DFT results

compound & space group & case & theory & remark & surface energy σ [J/m^2] \\
\hline
Ca$_{32}$Ti$_7$MoN$_{32}$ & No. 1 & (1 -1 1) facet & PBEsol & - & 1.0 \\
KGd(CO3)2 & P3m1 & (10-13) surface & r2SCAN & perhaps lowered by a distortion & 0.3 \\
SrBe$_2$N$_2$ & No. 140 & (0 0 1) facet & r2SCAN & - & 1.1 \\
B20 cobalt monosilicide & - & (2 1 0) facet, no spin & PBEsol & - & 2.5 \\
rock-salt lutetium monotelluride & - & (1 0 0) facet & r2SCAN+rVV10 & - & 0.4 \\
CsI$_4$ & No. 14 & (1 0 -1) facet & r2SCAN+rVV10 & - & 0.2 \\
Mg2InN & P63/mmc & (0001) surface & r2SCAN & - & 0.7 \\
Mn17Fe12 & I-43m & (100) surface & r2SCAN & - & 2.0 \\
Ca$_3$Ni$_4$V(SO$_4$)$_8$ & No. 12 & (1 0 0) facet & r2SCAN+U & may be polar & 0.6 \\
HgNi2O4 & I41/amd & (001) surface & r2SCAN+U+rVV10 & may be polar & 1.1 \\
karrooite (magnesium dititanate) & No. 63 & (0 2 3) facet & r2SCAN & - & 0.9 \\
BaTeS3 & Pnma & (101) surface & r2SCAN+rVV10 & - & 0.4 \\
Mn$_3$Co$_4$Ge & No. 139 & (1 1 0) facet & r2SCAN & - & 2.2 \\
wurtzite-derived Mg$_2$SbN$_3$ & No. 36 & (1 0 0) facet & r2SCAN & - & 1.4 \\
Mg$_2$MoO$_4$ & No. 91 & (1 0 2) facet & r2SCAN+U & - & 1.5 \\
HgInGaS4 & I-4 & (100) surface & r2SCAN+rVV10 & - & 0.6 \\